Within r²SCAN, the zirconium cobalt arsenide Zr2CoAs (P2_1/m, #11) is found to have an electrons per atom (filled shells, As 4p) of 3.8 and a band centre from the Fermi level (filled shells, As 4p) of -4.08 eV. C16H17NO3S (P-1, #2) was studied in r2SCAN+rVV10, where its electrons per atom (filled shells, C 2p) equals 2.8, its band centre from the valence band top (filled shells, C 2p) equals -4.94 eV, its electrons per atom (filled shells, H 1s) equals 0.7, its band centre from the valence band top (filled shells, H 1s) equals -5.58 eV, its electrons per atom (filled shells, O 2p) equals 4.5 and its band centre from the valence band top (filled shells, O 2p) equals -4.03 eV. the La-Cu-Ag compound La5Cu2Ag5 (C2/m, #12) was studied in r²SCAN, where its electrons per atom (filled shells, Ag 4d) equals 9.7 and its band centre from the Fermi level (filled shells, Ag 4d) equals -5.27 eV. the calcium chromium niobium oxide Ca2CrNb2O8 (P-1, #2) was studied in r2SCAN+U, where its electrons per atom (filled shells, Cr 3d) equals 4.3, its band centre from the valence band top (filled shells, Cr 3d) equals -1.39 eV, its electrons per atom (filled shells, Nb 4d) equals 2.6, its band centre from the valence band top (filled shells, Nb 4d) equals -5.48 eV, its electrons per atom (filled shells, O 2p) equals 5.0 and its band centre from the valence band top (filled shells, O 2p) equals -4.11 eV. OsO2F3 (Pc) was studied in r2SCAN+rVV10, where its electrons per atom (filled shells, Os 5d) equals 4.7, its band centre from the valence band top (filled shells, Os 5d) equals -6.53 eV, its electrons per atom (filled shells, O 2p) equals 4.4, its band centre from the valence band top (filled shells, O 2p) equals -4.40 eV, its electrons per atom (filled shells, F 2p) equals 5.5 and its band centre from the valence band top (filled shells, F 2p) equals -4.54 eV. the Hf-Pt-Au-Zn compound Hf3Pt2AuZn3 (P-62m, #189) was studied in r²SCAN, where its electrons per atom (filled shells, Zn 3d) equals 9.9 and its band centre from the Fermi level (filled shells, Zn 3d) equals -7.44 eV. Zr3NiIrPtAl3 (P-6, #174) was studied in r²SCAN, where its electrons per atom (filled shells, Pt 5d) equals 8.9, its band centre from the Fermi level (filled shells, Pt 5d) equals -4.04 eV, its electrons per atom (filled shells, Al 3p) equals 2.4 and its band centre from the Fermi level (filled shells, Al 3p) equals -3.06 eV. C8H24N4O20P4 (P-1, #2) was studied in r2SCAN+rVV10, where its electrons per atom (filled shells, O 2p) equals 4.9, its band centre from the valence band top (filled shells, O 2p) equals -2.99 eV, its electrons per atom (filled shells, N 2p) equals 3.9 and its band centre from the valence band top (filled shells, N 2p) equals -6.63 eV. Within r2SCAN+rVV10, RbPbSb (Pnma) is found to have an electrons per atom (filled shells, Rb 4p) of 6.0, a band centre from the valence band top (filled shells, Rb 4p) of -12.56 eV, an electrons per atom (filled shells, Pb 6s) of 1.8, a band centre from the valence band top (filled shells, Pb 6s) of -8.57 eV, an electrons per atom (filled shells, Pb 6p) of 2.2 and an electrons per atom (filled shells, Sb 5s) of 1.7. the Y-Zn-Sn compound Y3Zn4Sn4 (Immm, #71) was studied in r²SCAN, where its electrons per atom (filled shells, Sn 5p) equals 3.5 and its band centre from the Fermi level (filled shells, Sn 5p) equals -3.30 eV. RaSrAmSbO6 (P-1, #2) was studied in r²SCAN, where its electrons per atom (filled shells, Sb 5p) equals 1.1, its band centre from the valence band top (filled shells, Sb 5p) equals -6.32 eV, its electrons per atom (filled shells, O 2p) equals 5.1 and its band centre from the valence band top (filled shells, O 2p) equals -4.04 eV. Within r²SCAN, ScPtCuAl (F-43m) is found to have an electrons per atom (filled shells, Al 3p) of 2.6 and a band centre from the Fermi level (filled shells, Al 3p) of -3.44 eV. C16H24N2NiO14S2 (P-1, #2) was studied in r2SCAN+rVV10, where its electrons per atom (filled shells, N 2p) equals 1.9, its band centre from the valence band top (filled shells, N 2p) equals -8.59 eV, its electrons per atom (filled shells, H 1s) equals 0.5, its band centre from the valence band top (filled shells, H 1s) equals -6.77 eV, its electrons per atom (filled shells, Ni 3d) equals 8.2 and its band centre from the valence band top (filled shells, Ni 3d) equals -1.07 eV. C16H15BrN2O2 (P2_1, #4) was studied in r2SCAN+rVV10, where its electrons per atom (filled shells, N 2p) equals 3.3, its band centre from the valence band top (filled shells, N 2p) equals -4.10 eV, its electrons per atom (filled shells, Br 4p) equals 5.0 and its band centre from the valence band top (filled shells, Br 4p) equals -2.87 eV. Within r2SCAN+rVV10, the scandium tin telluride ScSnTe (P4/nmm, #129) is found to have an electrons per atom (filled shells, Sc 3d) of 1.8, a band centre from the Fermi level (filled shells, Sc 3d) of -1.94 eV, an electrons per atom (filled shells, Sn 5s) of 1.4, a band centre from the Fermi level (filled shells, Sn 5s) of -7.30 eV, an electrons per atom (filled shells, Sn 5p) of 2.8 and an electrons per atom (filled shells, Te 5s) of 1.8. Within r2SCAN+rVV10, Li2PbSnCl6 (R3) is found to have an electrons per atom (filled shells, Cl 3p) of 5.6 and a band centre from the valence band top (filled shells, Cl 3p) of -2.18 eV. C6H10Cl2N2 (P-1, #2) was studied in r2SCAN+rVV10, where its electrons per atom (filled shells, C 2p) equals 2.8, its band centre from the valence band top (filled shells, C 2p) equals -5.09 eV, its electrons per atom (filled shells, H 1s) equals 0.6, its band centre from the valence band top (filled shells, H 1s) equals -6.09 eV, its electrons per atom (filled shells, N 2p) equals 3.7 and its band centre from the valence band top (filled shells, N 2p) equals -6.92 eV. Within r²SCAN, the lanthanum zinc germanide La6Zn23Ge (Fm-3m, #225) is found to have an electrons per atom (filled shells, La 5d) of 3.1, a band centre from the Fermi level (filled shells, La 5d) of -1.93 eV, an electrons per atom (filled shells, La 4f) of 0.2, a band centre from the Fermi level (filled shells, La 4f) of -1.36 eV, an electrons per atom (filled shells, Zn 3d) of 10 and a band centre from the Fermi level (filled shells, Zn 3d) of -7.43 eV. Sr4AsSe2Cl (I4/mmm, #139) was studied in r2SCAN+rVV10, where its electrons per atom (filled shells, As 4s) equals 1.8, its band centre from the valence band top (filled shells, As 4s) equals -8.81 eV, its electrons per atom (filled shells, As 4p) equals 5.0, its band centre from the valence band top (filled shells, As 4p) equals -0.65 eV, its electrons per atom (filled shells, Se 4p) equals 5.4 and its band centre from the valence band top (filled shells, Se 4p) equals -2.36 eV. the Ti-Mn compound TiMn (Pm-3m, #221) was studied in r²SCAN, where its electrons per atom (filled shells, Ti 3d) equals 3.0, its band centre from the Fermi level (filled shells, Ti 3d) equals -1.74 eV, its electrons per atom (filled shells, Mn 3d) equals 5.9 and its band centre from the Fermi level (filled shells, Mn 3d) equals -1.93 eV. Within r²SCAN, V2Fe3Ru3 (R3m) is found to have an electrons per atom (filled shells, V 3d) of 3.8, a band centre from the Fermi level (filled shells, V 3d) of -2.52 eV, an electrons per atom (filled shells, Fe 3d) of 6.6, a band centre from the Fermi level (filled shells, Fe 3d) of -3.13 eV, an electrons per atom (filled shells, Ru 4d) of 7.4 and a band centre from the Fermi level (filled shells, Ru 4d) of -3.04 eV. Within r²SCAN, the Ti-V-Bi compound Ti6VBi2 (P-62m, #189) is found to have an electrons per atom (filled shells, Bi 6p) of 3.8 and a band centre from the Fermi level (filled shells, Bi 6p) of -3.68 eV. Within r²SCAN, Ni2Rh4IrPt2 (C2/m) is found to have an electrons per atom (filled shells, Pt 5d) of 8.9 and a band centre from the Fermi level (filled shells, Pt 5d) of -3.89 eV. Within r2SCAN+rVV10, C12H8Cl2N2O5 (Cc, #9) is found to have an electrons per atom (filled shells, N 2p) of 3.5, a band centre from the valence band top (filled shells, N 2p) of -6.27 eV, an electrons per atom (filled shells, Cl 3p) of 5.0 and a band centre from the valence band top (filled shells, Cl 3p) of -3.59 eV. Within r2SCAN+rVV10, K4CaCl6 (R-3c) is found to have an electrons per atom (filled shells, K 3p) of 6.0, a band centre from the valence band top (filled shells, K 3p) of -11.11 eV, an electrons per atom (filled shells, Cl 3p) of 5.8 and a band centre from the valence band top (filled shells, Cl 3p) of -0.78 eV. the zinc cobalt fluoride Zn2CoF6 (R3, #146) was studied in r2SCAN+U, where its electrons per atom (filled shells, Zn 3d) equals 10, its band centre from the valence band top (filled shells, Zn 3d) equals -4.16 eV, its electrons per atom (filled shells, Co 3d) equals 7.1, its band centre from the valence band top (filled shells, Co 3d) equals -2.03 eV, its electrons per atom (filled shells, F 2p) equals 5.8 and its band centre from the valence band top (filled shells, F 2p) equals -3.88 eV. Within r2SCAN+U, Li6NiCo(CO3)2(PO4)2 (Pm) is found to have an electrons per atom (filled shells, Ni 3d) of 8.2, a band centre from the valence band top (filled shells, Ni 3d) of -2.55 eV, an electrons per atom (filled shells, Co 3d) of 7.2, a band centre from the valence band top (filled shells, Co 3d) of -2.09 eV, an electrons per atom (filled shells, C 2p) of 1.4 and a band centre from the valence band top (filled shells, C 2p) of -6.37 eV. ZrTiCoIr (F-43m) was studied in r²SCAN, where its electrons per atom (filled shells, Ir 5d) equals 7.9 and its band centre from the Fermi level (filled shells, Ir 5d) equals -3.86 eV. the lanthanum platinum oxide La6PtO12 (R-3, #148) was studied in r²SCAN, where its electrons per atom (filled shells, O 2p) equals 4.7 and its band centre from the valence band top (filled shells, O 2p) equals -1.75 eV. the iron cobalt germanide Fe3Co3Ge2 (Pmmm, #47) was studied in r²SCAN, where its electrons per atom (filled shells, Ge 4p) equals 3.1 and its band centre from the Fermi level (filled shells, Ge 4p) equals -4.87 eV. the scandium tin arsenide Sc2SnAs (Cmcm, #63) was studied in r²SCAN, where its electrons per atom (filled shells, As 4s) equals 1.6, its band centre from the Fermi level (filled shells, As 4s) equals -10.82 eV, its electrons per atom (filled shells, As 4p) equals 4.1 and its band centre from the Fermi level (filled shells, As 4p) equals -2.74 eV. the Pd-Bi compound PdBi (P2_1/c, #14) was studied in r²SCAN, where its electrons per atom (filled shells, Pd 4d) equals 9.4, its band centre from the Fermi level (filled shells, Pd 4d) equals -3.03 eV, its electrons per atom (filled shells, Bi 6s) equals 1.9, its band centre from the Fermi level (filled shells, Bi 6s) equals -10.95 eV, its electrons per atom (filled shells, Bi 6p) equals 3.1 and its band centre from the Fermi level (filled shells, Bi 6p) equals -3.47 eV.